Calculated properties

We ran SevenNet-l3i5 (machine-learned potential) on tetragonal Ru₂PtAl₃ (P4/mmm, tetragonal) (remark: without LO-TO splitting) and found that its highest optical phonon frequency at Γ is 391 cm^-1.